DFT results

formula, symmetry, system, functional, remark, mean electron mass [m_e]
CaMgAgGaSe4, "I-4, No. 82", -, HSE06, -, 0.20
potassium sodium plutonium chloride KNaPuCl6, "Cm, No. 8", -, PBEsol, doubtful, 5.15
LaY2In3Se6, C2/m, -, PBEsol, doubtful, 0.69
Ca2PbI6, P-31m, "sheet, 2 layers", r²SCAN+D3(BJ), -, 0.77
SrSiF, C2/m, -, r²SCAN, doubtful, 0.29
Hg3In2GaTe3I3, "P31m, No. 157", -, HSE06+D3(BJ), -, 0.13
PH4Br, "P4/nmm, No. 129", "isolated sheet, 3-layer", HISS, -, 0.72
yttrium gallium scandium nitride YGa4ScN6, "C2/m, No. 12", -, PBEsol, -, 0.15
Zn4Te3Se, I4mm, -, rVV10, -, 0.25
MoO2Cl2, "Cc, No. 9", "isolated sheet, 2-layer", r²SCAN+rVV10, -, 0.96
Ca2GeO4, "Fddd, No. 70", -, optB86b-vdW, -, 0.42
Ti2N2S, Cmc21, -, r²SCAN+D3(BJ), -, 0.95
HfSn2S4Se2, "C2/m, No. 12", "isolated sheet, 2-layer", r²SCAN+D3(BJ), -, 0.64
YAgSSe, "R-3m, No. 166", -, PBEsol, -, 0.30
Cu2SiS3, "Imm2, No. 44", -, r²SCAN, -, 0.40
InSbS, "Cm, No. 8", -, PBEsol, -, 0.18
Rb2PdSSe, "Imm2, No. 44", -, r²SCAN+rVV10, -, 0.73
Ba4Bi2S, C2/m, -, HSE06, doubtful, 0.17
RbKMgSnTe4, I222, -, SCAN, -, 0.42
CsRb2TaS2Se2, "Fmm2, No. 42", -, MS0, -, 1.14
Sn4Hg2Se3Te3, "Pm, No. 6", -, r²SCAN, -, 0.17
indium zirconium chloride In2ZrCl6, "C2/m, No. 12", -, PBEsol, -, 0.88
AlIn2Si3C3N3, P31m, -, PBEsol, -, 0.28
francium silver tin fluoride FrAgSnF6, "P312, No. 149", -, r²SCAN, -, 0.60
WSSe, "Pm, No. 6", "isolated sheet, 4-layer", LDA, -, 0.45
calcium manganese bromide Ca2MnBr6, "C2/m, No. 12", "isolated sheet, 1 ML", rVV10, -, 1.58
lithium thallium chloride Li2TlCl3, "Immm, No. 71", -, mBEEF, -, 0.60
yttrium scandium niobium oxide YScNb2O8, "I-4, No. 82", -, HLE16, -, 7.30
HfSeHBr, R3m, "sheet, 2 layers", r²SCAN+SOC, -, 1.97
MgHgZn2Te2Se2, "P1, No. 1", -, LDA, -, 0.07
SrZn2P2, I4/mmm, -, r²SCAN+D4, -, 0.27
barium strontium bismuth sulfide Ba2Sr2Bi2S, "I4/mmm, No. 139", -, PBEsol, -, 0.19